Simulation summary

Crystal & System & Method & Remark & Shortest edge of the pseudocubic cell [Å] & Middle edge of the pseudocubic cell [Å] & Longest edge of the pseudocubic cell [Å] \\
\hline
antipolar orthorhombic (Pbca) ZrO2 with N on 3.12% of the anion sites and compensating vacancies on 1.56% of the O sites & clamped to the polar phase's (001) plane at 0% biaxial strain, in its own lowest orientation, Zr32O61N2 cell & DFT (PBEsol) & not checked against measurements & 5.054 & 5.080 & 5.252 \\
Hf0.75Zr0.25O2 with the monoclinic P21/c structure, Gd acceptors on 6.25% of the cation sublattice, O-site vacancies (1.56%) providing charge compensation & zero stress, one Hf23Zr7Gd2O63 special quasirandom structure (SQS) & DFT (r2SCAN) & not checked against measurements & 5.162 & 5.203 & 5.334 \\
co-substituted antipolar Pbca-Hf0.5Zr0.5O2 with Sc at a cation fraction of 3.12% and H at an anion fraction of 1.56% & zero stress, one Zr16Hf15ScO63H special quasirandom structure (SQS) & DFT (r2SCAN) & not checked against measurements & 5.025 & 5.082 & 5.246 \\
tetragonal (P42/nmc) HfO2 with Al on 12.5% of the cation sites and Mo on 6.25% of the cation sites & stress-free, one quasi-random Hf26Al4Mo2O64 cell & DFT (LDA) & not checked against measurements; the tetragonal cell is distorted, and is tetragonal only on average & 4.964 & 4.984 & 5.128 \\
zinc-doped Hf0.5Zr0.5O2 in the polar Pca2_1 phase, Zn on 3.12% of cation sites with compensating V_O on 1.56% of O sites & on a (111) polar-phase template at -2% epitaxial strain, in its own energetically favored orientation, one Zr16Hf15ZnO63 quasirandom configuration & DFT (r2SCAN) & not checked against measurements & 5.021 & 5.058 & 5.217 \\
Hf0.75Zr0.25O2 with the monoclinic P21/c structure, Sc acceptors on 12.5% of the cation sublattice, O-site vacancies (3.12%) providing charge compensation & zero stress, one Hf21Zr7Sc4O62 special quasirandom structure (SQS) & DFT (PBEsol) & not checked against measurements & 5.123 & 5.164 & 5.275 \\
non-polar orthorhombic (Pbcn) HfO2 with Be on 3.12% of the cation sites and compensating vacancies on 1.56% of the O sites & clamped to the polar phase's (001) plane at -2% biaxial strain, in its own lowest orientation, one quasi-random Hf31BeO63 cell & DFT (r2SCAN) & not checked against measurements & 4.944 & 5.143 & 5.727 \\
antipolar orthorhombic (Pbca) ZrO2 with La on 6.25% of the cation sites and Cl on 3.12% of the anion sites & stress-free, one quasi-random Zr30La2O62Cl2 cell & DFT (r2SCAN) & not checked against measurements & 5.110 & 5.167 & 5.336 \\
monoclinic (P21/c) HfO2 with La on 12.5% of the cation sites and compensating vacancies on 3.12% of the O sites, with the dopants filling adjacent cation planes in turn, normal to the polar phase's a axis & stress-free, Hf28La4O62 cell & DFT (r2SCAN) & not checked against measurements & 5.189 & 5.196 & 5.367 \\
non-polar orthorhombic (Pbcn) HfO2 with C on 1.56% of the anion sites and compensating vacancies on 1.56% of the O sites & σ = 0, Hf32CO62 supercell & r2SCAN+rVV10 & not checked against measurements & 4.968 & 5.160 & 5.612 \\
antipolar orthorhombic (Pbca) Hf0.5Zr0.5O2 doped with 6.25 cat.% Lu, charge-compensated by oxygen vacancies on 1.56% of the O sites & on a (001) polar-phase template at -2% epitaxial strain, in its own energetically favored orientation, one Hf15Zr15Lu2O63 quasirandom configuration & DFT (r2SCAN) & not checked against measurements & 4.960 & 5.166 & 5.268 \\
lanthanum and vanadium co-doped o-HfO2 (Pbcn), dopant contents 3.12% La and 3.12% V of cation sites & zero stress, one Hf30LaVO64 special quasirandom structure (SQS) & DFT (PBEsol) & not checked against measurements & 4.923 & 5.192 & 5.702 \\
Hf0.5Zr0.5O2 in the antipolar Pbca phase with Si substituting on 6.25% of cation sites and uncompensated V_O on 1.56% of O sites & zero stress, one Hf15Zr15Si2O63 special quasirandom structure (SQS) & DFT (r2SCAN) & not checked against measurements & 5.010 & 5.069 & 5.205 \\
Zn-W co-doped m-ZrO2 (P21/c), 6.25 cat% Zn and 6.25 cat% W & zero stress, one Zr28Zn2W2O64 special quasirandom structure (SQS) & DFT (LDA) & not checked against measurements & 5.067 & 5.160 & 5.219 \\
antipolar orthorhombic (Pbca) ZrO2 with Ba on 3.12% of the cation sites and Mo on 3.12% of the cation sites & stress-free, one quasi-random Zr30BaMoO64 cell & r2SCAN+rVV10 & not checked against measurements & 5.051 & 5.104 & 5.274 \\
Sc-doped tetragonal (P42/nmc) ZrO2 with Sc on 12.5% of cation sites and compensating vacancies on 3.12% of O sites & on a (001) polar-phase template at -2% epitaxial strain, in its own energetically favored orientation, one Zr28Sc4O62 quasirandom configuration & DFT (r2SCAN) & not checked against measurements & 4.972 & 5.146 & 5.198 \\
monoclinic (P21/c) Hf0.5Zr0.5O2 with La on 6.25% and Gd on 6.25% of cation sites and compensating vacancies on 3.12% of O sites & zero stress, one Hf14Zr14La2Gd2O62 special quasirandom structure (SQS) & hybrid DFT (HSE06) & not checked against measurements & 5.186 & 5.237 & 5.344 \\
ZrO2 in the antipolar Pbca structure, dual-substituted on the cation sublattice with 3.12% Ga and 3.12% V & zero stress, one Zr30GaVO64 special quasirandom structure (SQS) & DFT (PBEsol) & not checked against measurements & 5.007 & 5.059 & 5.226 \\
antipolar orthorhombic (Pbca) Hf0.5Zr0.5O2 doped with 12.5 cat.% Al, charge-compensated by oxygen vacancies on 3.12% of the O sites & on a (111) polar-phase template at 0% epitaxial strain, in its own energetically favored orientation, one Hf14Zr14Al4O62 quasirandom configuration & r2SCAN+rVV10 & not checked against measurements & 4.983 & 5.036 & 5.210 \\
antipolar orthorhombic (Pbca) HfO2 doped with 12.5 cat.% Sc, charge-compensated by oxygen vacancies on 3.12% of the O sites & on a (001) polar-phase template at -2% epitaxial strain, in its own energetically favored orientation, one Hf28Sc4O62 quasirandom configuration & r2SCAN+rVV10 & not checked against measurements & 4.929 & 5.100 & 5.224 \\
antipolar orthorhombic (Pbca) HfO2 with Sc on 6.25% of the cation sites and W on 3.12% of the cation sites & stress-free, one quasi-random Hf29Sc2WO64 cell & DFT (LDA) & not checked against measurements & 4.939 & 4.995 & 5.169 \\
Mg-doped tetragonal (P42/nmc) Hf0.75Zr0.25O2 with Mg on 3.12% of cation sites and compensating vacancies on 1.56% of O sites & zero stress, one Hf23Zr8MgO63 special quasirandom structure (SQS) & r2SCAN+rVV10 & not checked against measurements & 5.056 & 5.056 & 5.165 \\
Al-doped tetragonal (P42/nmc) ZrO2 with Al on 12.5% of cation sites and compensating vacancies on 3.12% of O sites & on a (111) polar-phase template at -2% epitaxial strain, in its own energetically favored orientation, one Zr28Al4O62 quasirandom configuration & r2SCAN+rVV10 & not checked against measurements; the tetragonal cell is distorted, and is tetragonal only on average & 5.035 & 5.074 & 5.156 \\
Sc-V co-doped m-Hf0.5Zr0.5O2 (P21/c), 9.38 cat% Sc and 9.38 cat% V & zero stress, one Hf13Zr13Sc3V3O64 special quasirandom structure (SQS) & hybrid DFT (HSE06) & not checked against measurements & 5.106 & 5.128 & 5.342 \\